First-principles data

ordered Sn<sub>0.125</sub>Si<sub>0.875</sub> in P2<sub>1</sub>/m, neutral Cu interstitial (Cu<sub>i</sub>), 32 atoms per supercell
functional: r²SCAN
density of states N(E) averaged over approximately E<sub>F</sub> ± 0.4 eV: 0.143 states/eV per atom

ordered Mg<sub>0.5</sub>Zn<sub>0.5</sub>Rh<sub>2</sub>Ga in P4/mmm, Hg-on-Zn substitution (HgZn), 1 of 4 replaced
functional: HISS
density of states N(E) averaged over approximately E<sub>F</sub> ± 0.4 eV: 0.222 states/eV per atom

CdCoO<sub>2</sub> in P4/mmm
functional: AM05
density of states N(E) averaged over approximately E<sub>F</sub> ± 0.4 eV: 0.901 states/eV per atom
spin polarization near E<sub>F</sub>: -92.52 %
highest spin moment of any atom: 2.542 Bohr magnetons

Ti<sub>3</sub>VAl<sub>2</sub>C<sub>2</sub> in P-3m1, B-on-C substitution (B<sub>C</sub>) (site 2 of 3), 8.33% B substitution
functional: BEEF-vdW
density of states N(E) averaged over approximately E<sub>F</sub> ± 0.4 eV: 0.467 states/eV per atom

Sr9In3O2 in P-3m1
functional: HISS
density of states N(E) averaged over approximately E<sub>F</sub> ± 0.4 eV: 0.678 states/eV per atom

Y<sub>2</sub>Pt<sub>2</sub>Sn in P4/mbm
functional: HSE06
density of states N(E) averaged over approximately E<sub>F</sub> ± 0.4 eV: 0.376 states/eV per atom

Hf<sub>12</sub>Ta<sub>8</sub>Ga<sub>11</sub>Ge in Amm2
functional: PBEsol
density of states N(E) averaged over approximately E<sub>F</sub> ± 0.4 eV: 0.508 states/eV per atom

SnGe<sub>2</sub> in I4<sub>1</sub>/amd, As-on-Sn substitution (AsSn), 1 of 10 replaced
functional: PBEsol
density of states N(E) averaged over approximately E<sub>F</sub> ± 0.4 eV: 0.164 states/eV per atom

Y<sub>2</sub>BiO<sub>2</sub> in I4/mmm, Ru-on-Y substitution (RuY), 1 of 10 replaced
functional: HSE06
density of states N(E) averaged over approximately E<sub>F</sub> ± 0.4 eV: 0.132 states/eV per atom
spin polarization near E<sub>F</sub>: -5.28 %
M<sub>tot</sub> per cell: 2.007 Bohr magnetons
highest spin moment of any atom: 1.397 Bohr magnetons

Hf<sub>3</sub>NbAl<sub>2</sub>C<sub>2</sub> in P3m1, neutral C interstitial (C<sub>i</sub>), 32 atoms per supercell
functional: optB88-vdW
density of states N(E) averaged over approximately E<sub>F</sub> ± 0.4 eV: 0.372 states/eV per atom

Ba<sub>2</sub>MgPd<sub>4</sub>Sb<sub>3</sub> in P-4m2, neutral B interstitial (B<sub>i</sub>), 30 atoms per supercell
functional: r2SCAN+SOC
density of states N(E) averaged over approximately E<sub>F</sub> ± 0.4 eV: 0.391 states/eV per atom

SrCoNiP<sub>2</sub> in I-4m2, neutral vacant Ni site (VNi), 25 atoms per supercell
functional: HSE06
density of states N(E) averaged over approximately E<sub>F</sub> ± 0.4 eV: 0.347 states/eV per atom
spin polarization near E<sub>F</sub>: 15.41 %
M<sub>tot</sub> per cell: 7.854 Bohr magnetons
highest spin moment of any atom: 1.486 Bohr magnetons

Sc<sub>2</sub>Zn<sub>3</sub>Si in Fmmm
functional: SG4
density of states N(E) averaged over approximately E<sub>F</sub> ± 0.4 eV: 0.551 states/eV per atom

TiAl3-type VPt<sub>3</sub>
functional: r²SCAN
density of states N(E) averaged over approximately E<sub>F</sub> ± 0.4 eV: 0.853 states/eV per atom
spin polarization near E<sub>F</sub>: 36.78 %
highest spin moment of any atom: 1.350 Bohr magnetons
experiment: VPt3 (phase not stated): ordered moment = 1 μB (for V, 1.7 K, atomically ordered)

Ti<sub>5</sub>Se<sub>4</sub> in I4/m
functional: PBEsol+U
density of states N(E) averaged over approximately E<sub>F</sub> ± 0.4 eV: 0.743 states/eV per atom

TiZrCN in R3m
functional: PBEsol
density of states N(E) averaged over approximately E<sub>F</sub> ± 0.4 eV: 0.292 states/eV per atom

Co<sub>2</sub>Pt<sub>3</sub>Ni in P1
functional: HSE06
density of states N(E) averaged over approximately E<sub>F</sub> ± 0.4 eV: 0.285 states/eV per atom
spin polarization near E<sub>F</sub>: -10.24 %
highest spin moment of any atom: 2.236 Bohr magnetons

ordered Hf<sub>2</sub>Sn<sub>0.5</sub>Ge<sub>0.5</sub> in P4/mcc
functional: PBEsol
density of states N(E) averaged over approximately E<sub>F</sub> ± 0.4 eV: 0.485 states/eV per atom

NiZn<sub>5</sub> in Amm2
functional: WC
density of states N(E) averaged over approximately E<sub>F</sub> ± 0.4 eV: 0.313 states/eV per atom

Au4InSi in P-1, neutral Au vacancy (site 3 of 4), 36-atom cell
functional: HSE06
density of states N(E) averaged over approximately E<sub>F</sub> ± 0.4 eV: 0.264 states/eV per atom

ordered Ba<sub>0.5</sub>Ca<sub>0.5</sub>RhGe in P4mm, neutral vacant Rh site (VRh), 24 atoms per supercell
functional: HSE06
density of states N(E) averaged over approximately E<sub>F</sub> ± 0.4 eV: 0.453 states/eV per atom

HfTaVC<sub>2</sub> in R3m, neutral Ta-on-Hf antisite (Ta<sub>Hf</sub>), 35 atoms per supercell
functional: optB86b-vdW
density of states N(E) averaged over approximately E<sub>F</sub> ± 0.4 eV: 0.399 states/eV per atom

Rh<sub>3</sub>CoNi<sub>3</sub>Al<sub>7</sub> in P1, neutral vacant Ni site (VNi) (next to 8 Al, 2 Ni and 4 Rh), 28 atoms per supercell
functional: PBEsol
density of states N(E) averaged over approximately E<sub>F</sub> ± 0.4 eV: 0.458 states/eV per atom
spin polarization near E<sub>F</sub>: 1.14 %
M<sub>tot</sub> per cell: 1.192 Bohr magnetons
highest spin moment of any atom: 0.390 Bohr magnetons

Ca2Pd4Ga3Sb in P-4m2
functional: r²SCAN
density of states N(E) averaged over approximately E<sub>F</sub> ± 0.4 eV: 0.428 states/eV per atom

cubic KCuF<sub>3</sub>, neutral vacant Cu site (VCu), 40 atoms per supercell
functional: rev-vdW-DF2
density of states N(E) averaged over approximately E<sub>F</sub> ± 0.4 eV: 0.303 states/eV per atom

MnGe<sub>2</sub> in Fmmm
functional: HSE12s
density of states N(E) averaged over approximately E<sub>F</sub> ± 0.4 eV: 0.372 states/eV per atom
spin polarization near E<sub>F</sub>: -21.45 %
highest spin moment of any atom: 3.779 Bohr magnetons

NbIr<sub>2</sub> in I4<sub>1</sub>/amd
functional: N12
density of states N(E) averaged over approximately E<sub>F</sub> ± 0.4 eV: 0.634 states/eV per atom

ZrPd<sub>12</sub>Bi<sub>3</sub> in P4/mmm, neutral vacant Pd site (VPd) (site 1 of 5), 32 atoms per supercell
functional: HSE06
density of states N(E) averaged over approximately E<sub>F</sub> ± 0.4 eV: 0.432 states/eV per atom

Lu<sub>5</sub>Rh<sub>3</sub> in P6<sub>3</sub>/mcm, neutral vacant Lu site (VLu) (3-fold site), 32 atoms per supercell
functional: HSEsol
density of states N(E) averaged over approximately E<sub>F</sub> ± 0.4 eV: 0.494 states/eV per atom

Ti<sub>6</sub>AuAs<sub>2</sub> in P31m, neutral C interstitial (C<sub>i</sub>), 27 atoms per supercell
functional: r2SCAN+SOC
density of states N(E) averaged over approximately E<sub>F</sub> ± 0.4 eV: 0.667 states/eV per atom

YFePd6 in P4/mmm
functional: r²SCAN
density of states N(E) averaged over approximately E<sub>F</sub> ± 0.4 eV: 0.621 states/eV per atom
spin polarization near E<sub>F</sub>: -18.35 %
highest spin moment of any atom: 3.639 Bohr magnetons

Be<sub>2</sub>Hf in P6/mmm
functional: r²SCAN
density of states N(E) averaged over approximately E<sub>F</sub> ± 0.4 eV: 0.509 states/eV per atom